{"compound": "interstitial hydrogen near the interface between amorphous HfO₂ and the underlying amorphous In₂O₃", "system": "amorphous In₂O₃ layer, 6.8 Å away from interface 2, bonded to 1 oxygen when the charge is +1 and to 2 indium when it is -1", "method": "HISS", "remark": "one site in one model; a metastable level in HSE06; not converged with the cell's size; its depth differs with its charge; the same calculation in HSE06 missed its lab check", "thermodynamic transition level ε(0/-1) relative to the valence band maximum of amorphous In₂O₃ [eV]": 2.43}